- reaction HfH(cyclo[CCHCHCHCH])(NH)Cl* → HfH(cyclo[CCHCHCHCH])Cl* + NH* on Hf/N-terminated HfN(100): rev-vdW-DF2 Hf-N distance in the transition state (breaking bond) 3.32 Å, magnitude of the transition state's imaginary frequency (rigid slab) 259 cm-1, net Bader charge on the adsorbate in the transition state -1.69 e, zero-point correction to the forward barrier 0.03 eV